## Ca3Cu2Mg2P4 in P-3m1, No. 164, at a temperature of 300 K
r²SCAN results
frequency ω at which the normalized cumulative κL of 100 nm grains reaches 50%: 97 cm⁻¹
frequency ω at which the normalized cumulative κL of 100 nm grains reaches 90%: 187 cm⁻¹